Simulation summary

GaGe₃Hf₂ in Amm2, orthorhombic | r²SCAN | maximum ρλ over the transport axes 31.0 ×10⁻¹⁶ Ω m²
AuGd₃O₆ in P1̄, triclinic | r²SCAN shifted to the HSE06 gap | index of refraction at 38° to the a-axis for a wavelength of 589 nm 2.03 | n at 589 nm along the indicatrix axis 28° from the crystallographic c axis 2.25 | principal refractive index at 589 nm (16° from b) 2.34
InPd₂Tm₂ in P4/mbm, tetragonal | r²SCAN | R at λ = 450 nm 49 % | R at λ = 550 nm 50 % | R at λ = 633 nm 54 % | R at λ = 650 nm 56 %
Hf₅Si₃ in I4/mcm, tetragonal | r²SCAN | ε″ (interband, 0.5 eV) 97 | ε″ (interband, 0.75 eV) 41 | ε″ (interband, 1 eV) 25 | ε″ (interband, 1.25 eV) 22 | ε″ (interband, 1.5 eV) 16 | ε″ (interband, 2 eV) 16
CrK₂S₃ in C2/c, monoclinic | r²SCAN with spin–orbit coupling | magnetocrystalline anisotropy coefficient 0.12 MJ/m³ | magnetic anisotropy energy (MAE) 0.11 meV per magnetic atom | spin-only magnetisation 0.16 T
Au₇Ge₄Sr₃ in Imm2, orthorhombic | r²SCAN | DOS at the Fermi level 0.28 per eV per atom
Pr2Ga in Pnma | r²SCAN | ε″ (interband, 3 eV) 15 | ε″ (interband, 5 eV) 5.7
Ba₄LaO₁₂Ru₃ in C2/m, monoclinic | r²SCAN | magnetization M 0.00 Bohr magnetons per atom
O₂SScY in P4mm, tetragonal | r²SCAN with spin–orbit coupling | spin splitting ΔE_VB 0.00 meV | CB spin splitting 0.00 meV
AgCdCl₆Y in P3̄1c, trigonal | r²SCAN+rVV10 | average electron effective mass 0.45 m0
Cl₄K₂O₂Pu in C2/m, monoclinic | r²SCAN+U | plutonium site moment 1.63 μB | oxygen site moment -0.11 μB
InMgSn in I4mm, tetragonal | r²SCAN (remark: elastically unstable) | 11 component of the elastic stiffness tensor in Voigt notation 61.2 GPa | 12 component of the elastic stiffness tensor in Voigt notation 39.4 GPa | 13 component of the elastic stiffness tensor in Voigt notation 40.2 GPa | 33 component of the elastic stiffness tensor in Voigt notation 50.0 GPa | 44 component of the elastic stiffness tensor in Voigt notation -25.5 GPa | 66 component of the elastic stiffness tensor in Voigt notation 5.0 GPa
YZr2Rh in Immm | r²SCAN | real permittivity ε′ at 633 nm -3.9 | imaginary part of the dielectric function at 633 nm 21
CoO₄Rb₂ in Pnma, orthorhombic | r²SCAN+U | nearest-neighbour Co–O distance 1.64 angstrom | nearest-neighbour Rb–O distance 2.83 angstrom
Sc3AuAl3Sn2 in P-62m | r²SCAN | bulk modulus B_0 88 GPa
Ta2NbAu in Cmmm | r²SCAN | formation enthalpy -0.06 eV per atom